Computed values

CoNiGeSi in P4mm by WC (remark: doubtful) → density of states within about 0.2 eV of the Fermi level 0.489 states/eV per atom
Co4SiGe3 in R3 by PET-OMat-S (machine-learned potential) → volume 12.1 Å³/atom
LiBiO₂ in P4mm, +3% biaxial strain in the (100) plane by r²SCAN+D4 (remark: doubtful: the cell's symmetry or starting geometry may have kept it from a lower structure) → energy relative to the unstrained cell 0.408 meV/atom, mean in-plane stress, positive in tension 0.293 GPa
Mg₃O₂S in P3̄m1 by SevenNet-0 (machine-learned potential) (remark: without LO-TO splitting) → highest zone-center phonon 487 cm-1
ordered Ge₀.₅Si₀.₅C in P6̄m2, -0.5% uniaxial strain along [0001] by vdW-DF-cx → calculated band gap 1.19 eV
Mg₂In₂O₅ in P6₃/mmc, +2% biaxial strain in the (11-20) plane, other dimensions held by PBE → calculated band gap 1.27 eV
WMo₂ReS₈ in P3m1, +1% biaxial strain in the (0001) plane by PBE+D3(BJ) → volume 17.4 Å³/atom
Ag₂Cu₃AuSn₂ in Pm by MACE-MPA-0 (machine-learned potential) → shear modulus (Hill average) 17.32 GPa, Young's modulus (Hill average) 48.59 GPa
ordered PbZr₀.₅Ti₀.₅O₃ in R3m by PBE0 → calculated smallest direct gap 5.003 eV
ordered Ta₀.₅Nb₀.₅O₂ in Pmmm, -2.4% uniaxial strain along [010] by SevenNet-0 (machine-learned potential) → energy relative to the unstrained cell 8.077 meV/atom, uniaxial stress, positive in tension -8.482 GPa
Hf₅CrSb₉ in P4/n by PBE → formation energy -0.33 eV/atom
CaPd₂Si₂ in I4/mmm by PBEsol (remark: without LO-TO splitting) → highest zone-center phonon 399 cm-1